[B3LYP-D4/C-PCM with 12 explicit outer waters] aqueous [Fe(C2H8NO)2(OH)2(H2O)2]³⁺, octahedral, sextet, ligand bound by 2 alcohol OH, protonated at amine N ×2 and coordinated alcohol O ×2; ligand, in any protonation state: ethanolamine: mean bond length from Fe to the ligand's alcohol OH = 2.117 Å, ⟨r(Fe–OOH)⟩ = 1.921 angstrom, mean Fe–O(aqua) distance = 2.136 angstrom, number of hydrogen bonds accepted from the solute by outer-shell water molecules = 11, number of H-bonds accepted from outer-shell waters = 3